Computed values

At the HSE06 hybrid DFT level, the (110) surface of Al2SiTe (I-42d) (10.5 Å film) shows a calculated smallest direct gap of 1.292 eV.
At the HSE06 hybrid DFT level, the (001) facet of Sr-Ag compound Sr2Ag (C2/m) (film 22.5 angstroms in thickness) (remark: doubtful: it includes the strain energy of another functional's geometry) shows a surface energy of 0.45 J/m².
According to DFT (PBEsol), the (10-10) facet of Ti6PtGe2 (titanium platinum germanide) (P-62m) (film 18.6 angstroms in thickness) has a work function of 4.14 eV.
According to optPBE-vdW, the (110) surface of Nb2MoCo (Fm-3m) (8.8 Å film) has a density of states within about 0.2 eV of the Fermi level of 0.938 states/eV per atom, a spin polarisation near the Fermi level of 9.59 % and a largest spin moment on one atom of 0.946 μB.